Relaxed structures from a DFT study of the reaction AlHMe2 → AlMe2* + H* (dissociative adsorption) on bare Ru(0001)

They can include metastable forms and reference structures, such as a clean host or a free molecule. Learned potentials proposed many of the starting structures, and made any amorphous part.

A slab (AlC2H7Ru64), relaxed in r2SCAN+rVV10 with the first 32 atoms held:
74
Lattice="10.788 0 0 -5.394 9.3427 0 0 0 25" pbc="T T F"
Ru 0 1.557 6
Ru 2.697 1.557 6
Ru 5.394 1.557 6
Ru 8.091 1.557 6
Ru -1.348 3.893 6
Ru 1.349 3.893 6
Ru 4.046 3.893 6
Ru 6.743 3.893 6
Ru -2.697 6.229 6
Ru 0 6.229 6
Ru 2.697 6.229 6
Ru 5.394 6.229 6
Ru -4.045 8.564 6
Ru -1.348 8.564 6
Ru 1.349 8.564 6
Ru 4.046 8.564 6
Ru 1.349 0.779 8.126
Ru 4.045 0.779 8.126
Ru 6.743 0.779 8.126
Ru 9.44 0.779 8.126
Ru 0 3.114 8.126
Ru 2.697 3.114 8.126
Ru 5.394 3.114 8.126
Ru 8.091 3.114 8.126
Ru -1.348 5.45 8.126
Ru 1.349 5.45 8.126
Ru 4.046 5.45 8.126
Ru 6.743 5.45 8.126
Ru -2.697 7.786 8.126
Ru 0 7.786 8.126
Ru 2.697 7.786 8.126
Ru 5.394 7.786 8.126
Ru 5.393 1.558 10.25
Ru -1.343 3.885 10.227
Ru 4.049 3.893 10.249
Ru 6.74 3.895 10.248
Ru -2.699 6.236 10.239
Ru -0.011 6.218 10.244
Ru 2.682 6.228 10.243
Ru -1.359 8.57 10.244
Ru 1.355 8.565 10.242
Ru 0 1.554 10.257
Ru 2.698 1.553 10.266
Ru 8.086 1.558 10.26
Ru 1.337 3.9 10.256
Ru 5.396 6.228 10.256
Ru -4.053 8.567 10.261
Ru 4.05 8.566 10.26
Ru 1.348 0.777 12.305
Ru 4.034 0.797 12.301
Ru 6.754 0.799 12.298
Ru 9.437 0.787 12.302
Ru -0.01 3.112 12.304
Ru 2.694 3.074 12.285
Ru 5.404 3.098 12.297
Ru 8.092 3.127 12.301
Ru -1.414 5.405 12.307
Ru 4.023 5.462 12.327
Ru 6.769 5.454 12.301
Ru -2.714 7.781 12.304
Ru 2.719 7.833 12.29
Ru 5.403 7.791 12.298
Ru 1.42 5.427 12.408
Ru 0.008 7.85 12.357
H 0.137 8.146 13.998
H 3.784 5.37 14.203
C 2.624 5.452 14.217
Al -0.211 6.285 14.292
H 2.375 4.579 14.829
H 2.5 6.354 14.828
C -0.182 6.116 16.23
H -0.044 5.076 16.533
H -1.13 6.458 16.653
H 0.615 6.712 16.681

A slab (AlC2H7Ru64), relaxed in r2SCAN+rVV10 with the first 32 atoms held:
74
Lattice="10.788 0 0 -5.394 9.3427 0 0 0 25" pbc="T T F"
Ru 0 1.557 6
Ru 2.697 1.557 6
Ru 5.394 1.557 6
Ru 8.091 1.557 6
Ru -1.348 3.893 6
Ru 1.349 3.893 6
Ru 4.046 3.893 6
Ru 6.743 3.893 6
Ru -2.697 6.229 6
Ru 0 6.229 6
Ru 2.697 6.229 6
Ru 5.394 6.229 6
Ru -4.045 8.564 6
Ru -1.348 8.564 6
Ru 1.349 8.564 6
Ru 4.046 8.564 6
Ru 1.349 0.779 8.126
Ru 4.045 0.779 8.126
Ru 6.743 0.779 8.126
Ru 9.44 0.779 8.126
Ru 0 3.114 8.126
Ru 2.697 3.114 8.126
Ru 5.394 3.114 8.126
Ru 8.091 3.114 8.126
Ru -1.348 5.45 8.126
Ru 1.349 5.45 8.126
Ru 4.046 5.45 8.126
Ru 6.743 5.45 8.126
Ru -2.697 7.786 8.126
Ru 0 7.786 8.126
Ru 2.697 7.786 8.126
Ru 5.394 7.786 8.126
Ru 8.088 1.558 10.248
Ru -1.35 3.893 10.25
Ru 1.35 3.887 10.242
Ru 4.038 3.906 10.243
Ru 6.744 3.89 10.249
Ru -0.011 6.235 10.244
Ru 2.701 6.244 10.244
Ru 1.341 8.563 10.239
Ru 4.055 8.563 10.227
Ru -0.003 1.561 10.26
Ru 2.698 1.552 10.26
Ru 5.395 1.556 10.256
Ru -2.693 6.23 10.266
Ru 5.382 6.235 10.256
Ru -4.043 8.566 10.257
Ru -1.355 8.57 10.261
Ru 1.34 0.777 12.302
Ru 4.045 0.768 12.298
Ru 6.752 0.753 12.301
Ru 9.429 0.771 12.301
Ru -0.012 3.094 12.298
Ru 2.668 3.071 12.291
Ru 5.372 3.128 12.327
Ru 8.11 3.114 12.297
Ru -1.371 5.451 12.301
Ru 6.775 5.473 12.285
Ru -2.696 7.786 12.305
Ru -0.005 7.802 12.304
Ru 5.391 7.795 12.304
Ru 2.703 7.864 12.306
Ru 1.297 5.411 12.357
Ru 4.1 5.4 12.408
H 1.105 5.15 13.999
H 5.331 3.38 14.203
C 4.673 4.338 14.217
Al 2.541 6.384 14.293
H 3.828 3.987 14.821
H 5.297 4.992 14.836
C 2.697 6.447 16.23
H 3.632 6.922 16.536
H 2.659 5.45 16.677
H 1.876 7.03 16.656

A slab (AlC2H7Ru64), relaxed in r2SCAN+rVV10 with the first 32 atoms held:
74
Lattice="10.788 0 0 -5.394 9.3427 0 0 0 25" pbc="T T F"
Ru 0 1.557 6
Ru 2.697 1.557 6
Ru 5.394 1.557 6
Ru 8.091 1.557 6
Ru -1.348 3.893 6
Ru 1.349 3.893 6
Ru 4.046 3.893 6
Ru 6.743 3.893 6
Ru -2.697 6.229 6
Ru 0 6.229 6
Ru 2.697 6.229 6
Ru 5.394 6.229 6
Ru -4.045 8.564 6
Ru -1.348 8.564 6
Ru 1.349 8.564 6
Ru 4.046 8.564 6
Ru 1.349 0.779 8.126
Ru 4.045 0.779 8.126
Ru 6.743 0.779 8.126
Ru 9.44 0.779 8.126
Ru 0 3.114 8.126
Ru 2.697 3.114 8.126
Ru 5.394 3.114 8.126
Ru 8.091 3.114 8.126
Ru -1.348 5.45 8.126
Ru 1.349 5.45 8.126
Ru 4.046 5.45 8.126
Ru 6.743 5.45 8.126
Ru -2.697 7.786 8.126
Ru 0 7.786 8.126
Ru 2.697 7.786 8.126
Ru 5.394 7.786 8.126
Ru -1.342 3.893 10.233
Ru 1.349 3.885 10.242
Ru 4.042 3.886 10.247
Ru -2.703 6.238 10.238
Ru -0.01 6.238 10.25
Ru 2.696 6.232 10.247
Ru -4.042 8.575 10.248
Ru -1.354 8.557 10.245
Ru 1.345 8.564 10.238
Ru -0.001 1.549 10.262
Ru 2.693 1.565 10.262
Ru 5.399 1.56 10.259
Ru 8.09 1.554 10.253
Ru 6.737 3.894 10.252
Ru 5.391 6.227 10.26
Ru 4.047 8.573 10.262
Ru 1.357 0.791 12.302
Ru 4.05 0.771 12.303
Ru 6.731 0.776 12.303
Ru 9.433 0.821 12.301
Ru -0.015 3.099 12.299
Ru 2.7 3.09 12.301
Ru 5.397 3.106 12.3
Ru 8.098 3.125 12.301
Ru -1.409 5.42 12.314
Ru 6.781 5.434 12.295
Ru 4.064 5.479 12.322
Ru -2.685 7.787 12.303
Ru -0.009 7.848 12.324
Ru 2.727 7.793 12.328
Ru 5.372 7.775 12.329
Ru 1.372 5.412 12.359
H 1.6 5.205 13.999
C 4.085 7.022 14.026
Al -0.023 6.18 14.298
H 4.071 5.983 14.433
H 3.183 7.528 14.444
H 4.962 7.524 14.491
C -0.122 6.313 16.239
H -1.045 5.863 16.612
H -0.113 7.359 16.553
H 0.719 5.806 16.718

A slab (AlC2H7Ru64), relaxed in r2SCAN+rVV10 with the first 32 atoms held:
74
Lattice="10.788 0 0 -5.394 9.3427 0 0 0 25" pbc="T T F"
Ru 0 1.557 6
Ru 2.697 1.557 6
Ru 5.394 1.557 6
Ru 8.091 1.557 6
Ru -1.348 3.893 6
Ru 1.348 3.893 6
Ru 4.045 3.893 6
Ru 6.743 3.893 6
Ru -2.697 6.228 6
Ru 0 6.228 6
Ru 2.697 6.228 6
Ru 5.394 6.228 6
Ru -4.045 8.564 6
Ru -1.348 8.564 6
Ru 1.348 8.564 6
Ru 4.045 8.564 6
Ru 1.348 0.779 8.126
Ru 4.045 0.779 8.126
Ru 6.743 0.779 8.126
Ru 9.44 0.779 8.126
Ru 0 3.114 8.126
Ru 2.697 3.114 8.126
Ru 5.394 3.114 8.126
Ru 8.091 3.114 8.126
Ru -1.348 5.45 8.126
Ru 1.348 5.45 8.126
Ru 4.045 5.45 8.126
Ru 6.743 5.45 8.126
Ru -2.697 7.786 8.126
Ru 0 7.786 8.126
Ru 2.697 7.786 8.126
Ru 5.394 7.786 8.126
Ru 5.391 1.558 10.248
Ru -1.346 3.887 10.242
Ru 1.341 3.906 10.243
Ru 4.047 3.89 10.249
Ru 6.741 3.893 10.249
Ru -2.708 6.235 10.244
Ru 0.004 6.244 10.244
Ru -1.356 8.563 10.239
Ru 1.358 8.564 10.227
Ru 0.001 1.552 10.26
Ru 2.698 1.556 10.257
Ru 8.088 1.561 10.26
Ru 2.685 6.235 10.256
Ru 5.398 6.23 10.266
Ru -4.052 8.57 10.261
Ru 4.048 8.566 10.257
Ru 1.349 0.768 12.299
Ru 4.055 0.753 12.3
Ru 6.732 0.772 12.3
Ru 9.431 0.777 12.303
Ru -0.03 3.071 12.291
Ru 2.675 3.128 12.327
Ru 5.413 3.114 12.297
Ru 8.079 3.094 12.297
Ru 4.078 5.473 12.285
Ru 6.72 5.451 12.301
Ru -2.701 7.802 12.304
Ru 2.694 7.795 12.303
Ru 5.395 7.787 12.305
Ru 0.006 7.864 12.307
Ru -1.399 5.41 12.357
Ru 1.404 5.4 12.407
H -1.593 5.148 13.998
H 2.635 3.384 14.205
C 1.985 4.347 14.218
Al -0.159 6.385 14.293
H 1.142 4.006 14.829
H 2.617 5.001 14.828
C -0.002 6.449 16.231
H 0.953 6.883 16.535
H -0.796 7.074 16.65
H -0.088 5.459 16.684

A slab (AlC2H7Ru64), relaxed in r2SCAN+rVV10 with the first 32 atoms held:
74
Lattice="10.788 0 0 -5.394 9.3427 0 0 0 25" pbc="T T F"
Ru 0 1.557 6
Ru 2.697 1.557 6
Ru 5.394 1.557 6
Ru 8.091 1.557 6
Ru -1.348 3.893 6
Ru 1.349 3.893 6
Ru 4.046 3.893 6
Ru 6.743 3.893 6
Ru -2.697 6.229 6
Ru 0 6.229 6
Ru 2.697 6.229 6
Ru 5.394 6.229 6
Ru -4.045 8.564 6
Ru -1.348 8.564 6
Ru 1.349 8.564 6
Ru 4.046 8.564 6
Ru 1.349 0.779 8.126
Ru 4.045 0.779 8.126
Ru 6.743 0.779 8.126
Ru 9.44 0.779 8.126
Ru 0 3.114 8.126
Ru 2.697 3.114 8.126
Ru 5.394 3.114 8.126
Ru 8.091 3.114 8.126
Ru -1.348 5.45 8.126
Ru 1.349 5.45 8.126
Ru 4.046 5.45 8.126
Ru 6.743 5.45 8.126
Ru -2.697 7.786 8.126
Ru 0 7.786 8.126
Ru 2.697 7.786 8.126
Ru 5.394 7.786 8.126
Ru 8.087 1.566 10.241
Ru 1.343 3.889 10.249
Ru 4.041 3.89 10.237
Ru 6.739 3.891 10.248
Ru -2.7 6.234 10.246
Ru -0.002 6.239 10.24
Ru 2.698 6.224 10.243
Ru 5.393 6.243 10.234
Ru 2.695 1.548 10.264
Ru 0.005 1.561 10.25
Ru 5.383 1.562 10.253
Ru -1.35 3.892 10.253
Ru -4.046 8.572 10.261
Ru -1.352 8.571 10.257
Ru 1.342 8.556 10.253
Ru 4.047 8.557 10.258
Ru 1.357 0.79 12.304
Ru 4.032 0.784 12.302
Ru 6.735 0.774 12.316
Ru 9.437 0.774 12.316
Ru 0 3.112 12.317
Ru 2.708 3.113 12.306
Ru 5.377 3.14 12.298
Ru 8.078 3.156 12.29
Ru 1.301 5.44 12.344
Ru 4.102 5.427 12.306
Ru 6.732 5.447 12.296
Ru -1.372 5.462 12.316
Ru -2.695 7.789 12.302
Ru -0.037 7.781 12.305
Ru 5.421 7.763 12.307
Ru 2.689 7.868 12.392
H 0.044 4.696 13.422
C 8.093 0.012 14.027
H 7.192 0.675 14.259
H 8.993 0.679 14.257
Al 2.742 6.023 14.286
H 2.7 8.671 14.882
C 2.703 6.171 16.229
H 1.72 6.492 16.584
H 3.449 6.879 16.6
H 2.92 5.2 16.681

A slab (AlC2H7Ru64), relaxed in r2SCAN+rVV10 with the first 32 atoms held:
74
Lattice="10.788 0 0 -5.394 9.3427 0 0 0 25" pbc="T T F"
Ru 0 1.557 6
Ru 2.697 1.557 6
Ru 5.394 1.557 6
Ru 8.091 1.557 6
Ru -1.348 3.893 6
Ru 1.349 3.893 6
Ru 4.046 3.893 6
Ru 6.743 3.893 6
Ru -2.697 6.229 6
Ru 0 6.229 6
Ru 2.697 6.229 6
Ru 5.394 6.229 6
Ru -4.045 8.564 6
Ru -1.348 8.564 6
Ru 1.349 8.564 6
Ru 4.046 8.564 6
Ru 1.349 0.779 8.126
Ru 4.045 0.779 8.126
Ru 6.743 0.779 8.126
Ru 9.44 0.779 8.126
Ru 0 3.114 8.126
Ru 2.697 3.114 8.126
Ru 5.394 3.114 8.126
Ru 8.091 3.114 8.126
Ru -1.348 5.45 8.126
Ru 1.349 5.45 8.126
Ru 4.046 5.45 8.126
Ru 6.743 5.45 8.126
Ru -2.697 7.786 8.126
Ru 0 7.786 8.126
Ru 2.697 7.786 8.126
Ru 5.394 7.786 8.126
Ru 8.087 1.567 10.241
Ru 1.343 3.89 10.249
Ru 4.042 3.889 10.237
Ru 6.739 3.891 10.248
Ru -2.7 6.234 10.247
Ru -0.002 6.24 10.238
Ru 2.699 6.225 10.242
Ru 5.393 6.243 10.234
Ru 2.695 1.549 10.262
Ru 0.005 1.561 10.252
Ru 5.384 1.563 10.254
Ru -1.35 3.892 10.253
Ru -4.045 8.572 10.261
Ru -1.352 8.572 10.257
Ru 1.343 8.557 10.253
Ru 4.047 8.557 10.257
Ru 1.357 0.79 12.304
Ru 4.032 0.785 12.301
Ru 6.735 0.773 12.316
Ru 9.435 0.774 12.315
Ru 0.001 3.112 12.318
Ru 2.708 3.113 12.306
Ru 5.377 3.141 12.299
Ru 8.077 3.157 12.29
Ru 1.3 5.442 12.343
Ru 4.103 5.427 12.306
Ru 6.734 5.448 12.297
Ru -1.371 5.462 12.315
Ru -2.695 7.79 12.302
Ru -0.037 7.782 12.305
Ru 5.42 7.764 12.307
Ru 2.69 7.867 12.394
H 0.048 4.701 13.423
C 8.092 0.004 14.033
H 7.193 0.666 14.266
H 8.991 0.672 14.261
Al 2.74 6.012 14.286
H 2.705 8.663 14.888
C 2.693 6.166 16.228
H 3.625 6.581 16.62
H 1.867 6.801 16.561
H 2.553 5.181 16.68

A slab (AlC2H7Ru64), relaxed in r2SCAN+rVV10 with the first 32 atoms held:
74
Lattice="10.788 0 0 -5.394 9.3427 0 0 0 25" pbc="T T F"
Ru 0 1.557 6
Ru 2.697 1.557 6
Ru 5.394 1.557 6
Ru 8.091 1.557 6
Ru -1.348 3.893 6
Ru 1.349 3.893 6
Ru 4.046 3.893 6
Ru 6.743 3.893 6
Ru -2.697 6.229 6
Ru 0 6.229 6
Ru 2.697 6.229 6
Ru 5.394 6.229 6
Ru -4.045 8.564 6
Ru -1.348 8.564 6
Ru 1.349 8.564 6
Ru 4.046 8.564 6
Ru 1.349 0.779 8.126
Ru 4.045 0.779 8.126
Ru 6.743 0.779 8.126
Ru 9.44 0.779 8.126
Ru 0 3.114 8.126
Ru 2.697 3.114 8.126
Ru 5.394 3.114 8.126
Ru 8.091 3.114 8.126
Ru -1.348 5.45 8.126
Ru 1.349 5.45 8.126
Ru 4.046 5.45 8.126
Ru 6.743 5.45 8.126
Ru -2.697 7.786 8.126
Ru 0 7.786 8.126
Ru 2.697 7.786 8.126
Ru 5.394 7.786 8.126
Ru 0.001 1.549 10.228
Ru -1.349 3.895 10.237
Ru 1.346 3.894 10.249
Ru 4.044 3.894 10.248
Ru -2.701 6.237 10.233
Ru 2.695 6.229 10.246
Ru -4.052 8.567 10.245
Ru 1.348 8.568 10.248
Ru 2.696 1.563 10.257
Ru 5.396 1.563 10.251
Ru 8.089 1.558 10.255
Ru 6.741 3.895 10.251
Ru -0.001 6.229 10.258
Ru 5.391 6.23 10.258
Ru -1.347 8.565 10.262
Ru 4.042 8.565 10.263
Ru 1.354 0.786 12.298
Ru 4.045 0.798 12.303
Ru 6.74 0.786 12.302
Ru 9.44 0.798 12.301
Ru -0.007 3.08 12.3
Ru 2.702 3.099 12.301
Ru 5.392 3.121 12.302
Ru 8.092 3.125 12.307
Ru 4.074 5.45 12.29
Ru 6.736 5.442 12.3
Ru -1.38 5.45 12.344
Ru -2.714 7.808 12.318
Ru -0.003 7.829 12.313
Ru 2.71 7.808 12.294
Ru 5.391 7.784 12.299
Ru 1.39 5.468 12.402
H -1.39 6.937 13.406
Al -0.026 4.575 14.345
H 2.643 6.446 14.454
C 1.753 5.826 14.627
H 1.087 6.474 15.212
H 2.121 5.02 15.276
H -1.465 3.65 16.222
C -0.546 4.239 16.19
H 0.228 3.683 16.727
H -0.721 5.172 16.733

A slab (AlC2H7Ru64), relaxed in r2SCAN+rVV10 with the first 32 atoms held:
74
Lattice="10.788 0 0 -5.394 9.3427 0 0 0 25" pbc="T T F"
Ru 0 1.557 6
Ru 2.697 1.557 6
Ru 5.394 1.557 6
Ru 8.091 1.557 6
Ru -1.348 3.893 6
Ru 1.348 3.893 6
Ru 4.045 3.893 6
Ru 6.743 3.893 6
Ru -2.697 6.228 6
Ru 0 6.228 6
Ru 2.697 6.228 6
Ru 5.394 6.228 6
Ru -4.045 8.564 6
Ru -1.348 8.564 6
Ru 1.348 8.564 6
Ru 4.045 8.564 6
Ru 1.348 0.779 8.126
Ru 4.045 0.779 8.126
Ru 6.743 0.779 8.126
Ru 9.44 0.779 8.126
Ru 0 3.114 8.126
Ru 2.697 3.114 8.126
Ru 5.394 3.114 8.126
Ru 8.091 3.114 8.126
Ru -1.348 5.45 8.126
Ru 1.348 5.45 8.126
Ru 4.045 5.45 8.126
Ru 6.743 5.45 8.126
Ru -2.697 7.786 8.126
Ru 0 7.786 8.126
Ru 2.697 7.786 8.126
Ru 5.394 7.786 8.126
Ru 0.008 1.551 10.234
Ru 5.4 1.556 10.241
Ru 8.087 1.561 10.248
Ru -1.353 3.897 10.237
Ru 1.34 3.893 10.244
Ru -0.004 6.234 10.249
Ru 2.704 6.226 10.239
Ru 4.046 8.565 10.247
Ru 2.685 1.56 10.259
Ru 4.037 3.902 10.254
Ru 6.747 3.9 10.253
Ru -2.707 6.235 10.262
Ru 5.399 6.229 10.256
Ru -4.042 8.56 10.261
Ru -1.353 8.557 10.251
Ru 1.345 8.566 10.253
Ru 1.31 0.767 12.307
Ru 4.036 0.787 12.317
Ru 6.778 0.768 12.289
Ru 9.435 0.787 12.296
Ru -0.054 3.075 12.308
Ru 5.384 3.124 12.317
Ru 8.114 3.116 12.297
Ru -1.36 5.44 12.307
Ru 1.358 5.496 12.342
Ru 4.055 5.484 12.304
Ru 6.749 5.458 12.3
Ru -2.695 7.772 12.304
Ru -0.011 7.786 12.318
Ru 2.711 7.8 12.317
Ru 5.39 7.782 12.301
Ru 2.763 3.081 12.392
H 1.35 6.953 13.422
C 4.057 2.327 14.028
H 4.181 1.218 14.268
H 5.077 2.776 14.271
Al 1.123 3.971 14.287
H 3.447 2.677 14.868
C 1.303 3.942 16.227
H 2.192 4.493 16.546
H 1.373 2.923 16.616
H 0.435 4.415 16.692

A slab (AlC2H7Ru64), relaxed in r2SCAN+rVV10 with the first 32 atoms held:
74
Lattice="10.788 0 0 -5.394 9.3427 0 0 0 25" pbc="T T F"
Ru 0 1.557 6
Ru 2.697 1.557 6
Ru 5.394 1.557 6
Ru 8.091 1.557 6
Ru -1.348 3.893 6
Ru 1.349 3.893 6
Ru 4.046 3.893 6
Ru 6.743 3.893 6
Ru -2.697 6.229 6
Ru 0 6.229 6
Ru 2.697 6.229 6
Ru 5.394 6.229 6
Ru -4.045 8.564 6
Ru -1.348 8.564 6
Ru 1.349 8.564 6
Ru 4.046 8.564 6
Ru 1.349 0.779 8.126
Ru 4.045 0.779 8.126
Ru 6.743 0.779 8.126
Ru 9.44 0.779 8.126
Ru 0 3.114 8.126
Ru 2.697 3.114 8.126
Ru 5.394 3.114 8.126
Ru 8.091 3.114 8.126
Ru -1.348 5.45 8.126
Ru 1.349 5.45 8.126
Ru 4.046 5.45 8.126
Ru 6.743 5.45 8.126
Ru -2.697 7.786 8.126
Ru 0 7.786 8.126
Ru 2.697 7.786 8.126
Ru 5.394 7.786 8.126
Ru 5.393 1.558 10.25
Ru -1.343 3.885 10.227
Ru 4.049 3.893 10.249
Ru 6.74 3.895 10.248
Ru -2.699 6.236 10.239
Ru -0.011 6.218 10.244
Ru 2.682 6.228 10.243
Ru -1.359 8.57 10.244
Ru 1.355 8.565 10.242
Ru 0 1.554 10.257
Ru 2.698 1.553 10.266
Ru 8.086 1.558 10.26
Ru 1.337 3.9 10.256
Ru 5.396 6.228 10.256
Ru -4.053 8.567 10.261
Ru 4.05 8.566 10.26
Ru 1.348 0.777 12.305
Ru 4.034 0.797 12.301
Ru 6.754 0.799 12.298
Ru 9.437 0.786 12.302
Ru -0.01 3.112 12.304
Ru 2.693 3.074 12.285
Ru 5.404 3.098 12.297
Ru 8.092 3.127 12.301
Ru -1.414 5.405 12.307
Ru 4.023 5.462 12.327
Ru 6.769 5.454 12.301
Ru -2.714 7.781 12.304
Ru 2.719 7.833 12.29
Ru 5.403 7.791 12.298
Ru 1.42 5.427 12.407
Ru 0.008 7.85 12.357
H 0.137 8.146 13.998
H 3.784 5.37 14.203
C 2.624 5.45 14.217
Al -0.21 6.285 14.292
H 2.376 4.576 14.828
H 2.499 6.351 14.83
C -0.181 6.116 16.23
H -0.038 5.076 16.533
H -1.13 6.454 16.653
H 0.614 6.715 16.681

A slab (AlC2H7Ru64), relaxed in r2SCAN+rVV10 with the first 32 atoms held:
74
Lattice="10.788 0 0 -5.394 9.3427 0 0 0 25" pbc="T T F"
Ru 0 1.557 6
Ru 2.697 1.557 6
Ru 5.394 1.557 6
Ru 8.091 1.557 6
Ru -1.348 3.893 6
Ru 1.349 3.893 6
Ru 4.046 3.893 6
Ru 6.743 3.893 6
Ru -2.697 6.229 6
Ru 0 6.229 6
Ru 2.697 6.229 6
Ru 5.394 6.229 6
Ru -4.045 8.564 6
Ru -1.348 8.564 6
Ru 1.349 8.564 6
Ru 4.046 8.564 6
Ru 1.349 0.779 8.126
Ru 4.045 0.779 8.126
Ru 6.743 0.779 8.126
Ru 9.44 0.779 8.126
Ru 0 3.114 8.126
Ru 2.697 3.114 8.126
Ru 5.394 3.114 8.126
Ru 8.091 3.114 8.126
Ru -1.348 5.45 8.126
Ru 1.349 5.45 8.126
Ru 4.046 5.45 8.126
Ru 6.743 5.45 8.126
Ru -2.697 7.786 8.126
Ru 0 7.786 8.126
Ru 2.697 7.786 8.126
Ru 5.394 7.786 8.126
Ru -1.349 3.886 10.247
Ru 1.343 3.884 10.242
Ru 4.034 3.893 10.233
Ru -0.002 6.232 10.248
Ru 2.703 6.237 10.249
Ru 5.395 6.239 10.239
Ru -4.052 8.575 10.248
Ru 1.348 8.564 10.237
Ru 4.048 8.558 10.246
Ru 2.694 1.55 10.262
Ru -0.002 1.564 10.263
Ru 5.39 1.554 10.252
Ru 8.083 1.559 10.259
Ru 6.743 3.894 10.251
Ru -2.698 6.228 10.26
Ru -1.354 8.572 10.261
Ru 1.335 0.792 12.303
Ru 4.047 0.821 12.3
Ru 6.748 0.776 12.303
Ru 9.429 0.77 12.303
Ru -0.01 3.091 12.301
Ru 2.705 3.098 12.299
Ru 5.379 3.125 12.3
Ru 8.08 3.107 12.3
Ru 4.101 5.419 12.314
Ru 6.698 5.433 12.294
Ru -1.374 5.48 12.322
Ru -2.682 7.774 12.328
Ru -0.037 7.794 12.33
Ru 2.698 7.848 12.323
Ru 5.377 7.788 12.303
Ru 1.319 5.411 12.361
H 1.094 5.202 14
C -1.387 7.022 14.027
Al 2.716 6.183 14.297
H -1.375 5.984 14.434
H -0.486 7.528 14.448
H -2.265 7.525 14.489
C 2.816 6.317 16.238
H 3.75 5.889 16.609
H 2.784 7.363 16.552
H 1.988 5.791 16.719

A slab (AlC2H7Ru64), relaxed in r2SCAN+rVV10 with the first 32 atoms held:
74
Lattice="10.788 0 0 -5.394 9.3427 0 0 0 25" pbc="T T F"
Ru 0 1.557 6
Ru 2.697 1.557 6
Ru 5.394 1.557 6
Ru 8.091 1.557 6
Ru -1.348 3.893 6
Ru 1.349 3.893 6
Ru 4.046 3.893 6
Ru 6.743 3.893 6
Ru -2.697 6.229 6
Ru 0 6.229 6
Ru 2.697 6.229 6
Ru 5.394 6.229 6
Ru -4.045 8.564 6
Ru -1.348 8.564 6
Ru 1.349 8.564 6
Ru 4.046 8.564 6
Ru 1.349 0.779 8.126
Ru 4.045 0.779 8.126
Ru 6.743 0.779 8.126
Ru 9.44 0.779 8.126
Ru 0 3.114 8.126
Ru 2.697 3.114 8.126
Ru 5.394 3.114 8.126
Ru 8.091 3.114 8.126
Ru -1.348 5.45 8.126
Ru 1.349 5.45 8.126
Ru 4.046 5.45 8.126
Ru 6.743 5.45 8.126
Ru -2.697 7.786 8.126
Ru 0 7.786 8.126
Ru 2.697 7.786 8.126
Ru 5.394 7.786 8.126
Ru -0.008 1.549 10.248
Ru 2.686 1.557 10.238
Ru 5.396 1.551 10.233
Ru -2.699 6.231 10.238
Ru -0.004 6.228 10.247
Ru 2.701 6.235 10.247
Ru -4.043 8.572 10.245
Ru -1.362 8.568 10.249
Ru 1.356 8.567 10.242
Ru 8.097 1.563 10.262
Ru -1.355 3.887 10.262
Ru 1.348 3.896 10.26
Ru 4.042 3.897 10.252
Ru 6.745 3.895 10.253
Ru 5.394 6.223 10.259
Ru 4.037 8.563 10.263
Ru 1.353 0.768 12.303
Ru 4.041 0.847 12.314
Ru 6.748 0.8 12.299
Ru 9.433 0.765 12.302
Ru -0.002 3.139 12.329
Ru 2.73 3.089 12.295
Ru 5.389 3.103 12.301
Ru 8.051 3.099 12.301
Ru -1.341 5.42 12.328
Ru 1.333 5.42 12.322
Ru 4.054 5.451 12.3
Ru 6.739 5.462 12.303
Ru -2.755 7.762 12.323
Ru 2.719 7.795 12.301
Ru 5.403 7.786 12.303
Ru 0.045 7.785 12.359
C 0.007 4.629 14.026
H 0.336 7.689 13.999
Al -1.322 8.605 14.297
H -0.883 5.156 14.444
H 0.899 5.162 14.432
H 0.011 3.618 14.49
C -1.486 8.624 16.238
H 3.842 0.305 16.613
H -2.392 8.099 16.551
H -0.631 8.143 16.718
